First-principles data

## Ga3AlSbPAs2 (Pm), +1.5% biaxial strain in the (001) plane
PET-MAD-S 1.6+D3(BJ) (machine-learned potential) results
volume: 23.7 Å3/atom

## NiFeAs₆ (C2/m, No. 12)
PBE results
volume: 17.9 Å3/atom

## Sn₆Cu₅Au (P-3m1, No. 164)
SevenNet-l3i5 (machine-learned potential) results
volume: 20.0 Å3/atom

## Mg2Hg2TeSe3 (R3m)
PBEsol results
volume: 29.1 Å3/atom